1. amorphous Al2O3 on amorphous InGaZn4O7, O atom (bonded to 2 Al at 1.83 to 2.03 Å and 2 Zn at 1.96 to 2.00 Å; bonded to the added Al; 0.6 Å into the amorphous InGaZn4O7 from the interface) at Al on Zn's site with added H (charge +2; 2.2 Å into the amorphous InGaZn4O7 from the interface) in a stack: HSE06 ΔSCF (remark: atoms' shifts narrowly missed their lab check; one small model of the interface; includes a wider rearrangement of the stack) core-level O 1s binding-energy shift (relative to the same atom without the defect) 1.02 eV
2. O-deficient, Y-doped monoclinic ZrO2 (P21/c), 6.25% of cation sites holding Y and 1.56% of O sites empty for charge neutrality, clamped to the polar phase's (001) plane at +1% biaxial strain, in its own lowest orientation, one quasi-random Zr30Y2O63 cell: DFT-LDA (remark: not checked against measurements) energy relative to the polar Pca21 film -30.2 meV per formula unit
3. bare m-HfO2(-111) surface, ordered monolayer of the phosphonic acid C6H6F9O3P (R-PO(OH)2 → RPO3H* + H*, R = 1H,1H,2H,2H-perfluorohexyl, H* on a surface anion), 3.44 molecules per nm², 3 per cell: rev-vdW-DF2 (remark: this kind of calculation missed its lab check; such tilts were far too large) mean tilt of the tails from the surface normal 39 degrees
4. isolated platinum adatom on an unsupported 2H-MoSe2 monolayer: HSE06 hybrid DFT (remark: the defect holds the carrier little better than the perfect sheet does; such values missed their lab check) transition level above valence band (0/-1) 2.15 eV, transition level below conduction band (0/-1) -0.18 eV, transition level relative to the vacuum level (0/-1) -3.57 eV